revPBE predicts that a (001)-oriented film of AlN (about 10 Å thick) has an ionization energy of 4.63 eV.

GGA-PBEsol gives ZrGeO4(010) in Cmmm (13.4 Å film) an ionization energy of 7.39 eV.